Simulation summary

[HSE06 ΔSCF on r2SCAN geometries] CdTe, Hᵢ, charge +1, atom: Te with 1 H at 1.67 Å and 3 Cd at 2.93 to 2.94 Å, 1.7 Å from the defect (remark: such values missed their lab check, which had only other elements): ΔBE(Te 3d) vs. defect-free bulk = 1.34 eV
[PBEsol ΔSCF on r2SCAN geometries] GaP, V_{P}-Te_{P} complex, charge +2, atom: Te with 4 Ga at 2.63 to 2.82 Å, part of the defect (remark: such values missed their lab check, which had only other elements; one k-point can split like atoms by about 0.3 eV): Te 3d BE shift referenced to the tellurium-on-phosphorus defect with charge +1 = 0.12 eV